Calculated properties

With r2SCAN, we obtain for ThGeO (space group Pmmm, no. 47) a density of 9.55 g/cm³, an energy above competing phases of 58 meV/atom, a cohesive energy of 6.60 eV/atom and a states at Fermi level of 0.30 per eV per atom.

Calculations on BaLuCuS3 (space group Cmcm, no. 63) with r2SCAN yield a net moment of 0.0 μB per atom.

Calculations on Li2LaAlO4 (space group I-42m, no. 121) with HSE06 yield a calculated band gap of 6.6 eV.

Calculations on RhAsSe (space group R3) with r²SCAN+rVV10 yield a calculated band gap of 0.7 eV.

With r2SCAN, we obtain for ScTiNiSi2 (space group C2/m) a mean energy of a set of vacancies of 2.26 eV.

With r²SCAN+rVV10, we obtain for CsTa7Mo2N10 (space group P-6m2, no. 187) a shear modulus of 178 GPa and a Young's modulus of 445 GPa.

Calculations on LiSn2F9 (space group P-3c1, no. 165) with r2SCAN yield a hole self-trapping energy of 1.66 eV, a depth of the self-trapped hole's level of 3.85 eV and a hole hopping barrier of 0.11 eV.

Calculations on a neutral tellurium vacancy defect (Vac_Te) in IrOsSbTeSeS (space group Pc, no. 7) (Te-rich) with r2SCAN yield a defect formation energy of 4.2 eV.

With r²SCAN+rVV10, we obtain for La3GaN (space group Pm-3m, no. 221) an energy of formation of -1.0 eV per atom.

With HSE06, we obtain for Ag2Au4Ga3Al3O12 (space group C2/m, no. 12) a calculated band gap of 1.9 eV.

Calculations on Ru3Zn2Al2 (space group I4/mmm) with r2SCAN yield a volume of 13 Å³ per atom.

Calculations on ZnTa2N4 (space group Fd-3m, no. 227) with r2SCAN yield a net moment of 0.0 μB per atom.